Computed values

Calculations on Tl5O2 in P-3m1 with r2SCAN, for the best-conducting or the mean polarisation yield an energy of the lowest plasmon for the best-conducting or the mean polarisation of 10.69 eV.
Calculations on YRu2Si2 in I4/mmm with r2SCAN, for the best-conducting or the mean polarisation (remark: above a zero of ε1 at 2.55 eV that is too damped to count) yield an energy of the lowest plasmon for the best-conducting or the mean polarisation of 18.24 eV.
Calculations on MgGe2 in Cmcm with r2SCAN, for the best-conducting or the mean polarisation yield an energy of the lowest plasmon for the best-conducting or the mean polarisation of 15.80 eV.
With PBEsol, for the best-conducting or the mean polarisation, we obtain for SrCu2Ga in R-3m (wavelength: 555, thickness: 10) an energy of the lowest plasmon for the best-conducting or the mean polarisation of 3.04 eV.
Calculations on Zr2Sb in I4/mmm with r2SCAN, for the best-conducting or the mean polarisation yield an energy of the lowest plasmon for the best-conducting or the mean polarisation of 17.51 eV.
With PBEsol, for the best-conducting or the mean polarisation, we obtain for MgPdAs in F-43m (wavelength: 633, thickness: 10) an energy of the lowest plasmon for the best-conducting or the mean polarisation of 15.86 eV.
With r2SCAN, for the best-conducting or the mean polarisation, we obtain for PbY2O2 in I4/mmm an energy of the lowest plasmon for the best-conducting or the mean polarisation of 2.31 eV.
With r2SCAN, for the best-conducting or the mean polarisation, we obtain for Pt2ZrAl in P63/mmc (remark: above a zero of ε1 at 1.12 eV that is too damped to count) an energy of the lowest plasmon for the best-conducting or the mean polarisation of 14.01 eV.
With r2SCAN, for the best-conducting or the mean polarisation, we obtain for SrPd5 in P6/mmm (remark: above a zero of ε1 at 0.94 eV that is too damped to count) an energy of the lowest plasmon for the best-conducting or the mean polarisation of 7.56 eV.
Calculations on Hf3TiN2Cl4 in Pm with r2SCAN+rVV10, for the best-conducting or the mean polarisation yield an energy of the lowest plasmon for the best-conducting or the mean polarisation of 22.36 eV.
With PBEsol, for the best-conducting or the mean polarisation, we obtain for PdCu4Al2 in R-3m (wavelength: 800, thickness: 10) (remark: above a zero of ε1 at 2.45 eV that is too damped to count) an energy of the lowest plasmon for the best-conducting or the mean polarisation of 15.53 eV.
With r2SCAN, for the best-conducting or the mean polarisation, we obtain for KNa2Mg2Sb4 in P4/nmm an energy of the lowest plasmon for the best-conducting or the mean polarisation of 2.34 eV.
With r2SCAN, for the best-conducting or the mean polarisation, we obtain for PtGaGe in P4/nmm an energy of the lowest plasmon for the best-conducting or the mean polarisation of 16.38 eV.
With r2SCAN, for the best-conducting or the mean polarisation, we obtain for Ni3GaC in Pm-3m an energy of the lowest plasmon for the best-conducting or the mean polarisation of 16.51 eV.
Calculations on AgSn5Sb3P in R3m (wavelength: 633, thickness: 10) with r2SCAN, for the best-conducting or the mean polarisation yield an energy of the lowest plasmon for the best-conducting or the mean polarisation of 14.73 eV.
With r2SCAN, for the best-conducting or the mean polarisation, we obtain for CaZnPb in P63mc (remark: above a zero of ε1 at 0.33 eV that is too damped to count) an energy of the lowest plasmon for the best-conducting or the mean polarisation of 11.59 eV.
Calculations on AcCdSb in P63/mmc with r2SCAN, for the best-conducting or the mean polarisation yield an energy of the lowest plasmon for the best-conducting or the mean polarisation of 11.59 eV.
Calculations on NiS in R3m with r2SCAN, for the best-conducting or the mean polarisation (remark: above a zero of ε1 at 0.82 eV that is too damped to count) yield an energy of the lowest plasmon for the best-conducting or the mean polarisation of 21.65 eV.
Calculations on CaMg7B2 in P3m1 (wavelength: 564, thickness: 10) with PBEsol, for the best-conducting or the mean polarisation yield an energy of the lowest plasmon for the best-conducting or the mean polarisation of 7.09 eV.
Calculations on NaCaPt2P2 in P-6m2 with r2SCAN+rVV10, for the best-conducting or the mean polarisation yield an energy of the lowest plasmon for the best-conducting or the mean polarisation of 16.11 eV.
With r2SCAN+rVV10, for the best-conducting or the mean polarisation, we obtain for TiTa3B4 in Pmm2 an energy of the lowest plasmon for the best-conducting or the mean polarisation of 23.08 eV.
Calculations on Li2Ba3Ag2Au2 in I4/mmm (wavelength: 530, thickness: 10) with PBE, for the best-conducting or the mean polarisation yield an energy of the lowest plasmon for the best-conducting or the mean polarisation of 8.83 eV.
With r2SCAN, for the best-conducting or the mean polarisation, we obtain for Mg2AgAu in Fm-3m an energy of the lowest plasmon for the best-conducting or the mean polarisation of 7.85 eV.
Calculations on Pd2Cu2Zn3Sn2 in R-3m (wavelength: 800, thickness: 10) with PBEsol, for the best-conducting or the mean polarisation yield an energy of the lowest plasmon for the best-conducting or the mean polarisation of 12.97 eV.